First-principles data

r2SCAN+D4 predicts that Cs2SrF4 in I4/mmm (at 1 GPa) has an average volume per atom of 23.1 Å^3/atom.
MS-B86bl gives orthorhombic AlAg3 in Pmm2, #25 an average volume per atom of 16.6 Å^3/atom.